First-principles data

V_O with added N near the a-Al2O3/a-InGa3Zn2O8 interface (z = 0.7 Å into amorphous Al2O3, with z = 0 at interface 1) was studied in HISS (remark: one site in one model; a metastable level in HSE06; includes a wider rearrangement of the stack; an unsure charge correction; its depth differs with its charge; the same calculation in HSE06 missed its lab check), where its transition level above valence band of amorphous InGa3Zn2O8 (+4/+3) equals 3.16 eV.

In on Hf's site near the interface of amorphous HfO2 on amorphous InGa3Zn2O8 (5.7 Å into the amorphous HfO2 from interface 1, at a site bonded to 7 O) was studied in DFT-r2SCAN (remark: one site in one model; a metastable level in HSE06; the glass itself may hold the carrier; the same calculation in HSE06 missed its lab check), where its transition level above valence band of amorphous InGa3Zn2O8 (0/-1) equals 0.52 eV.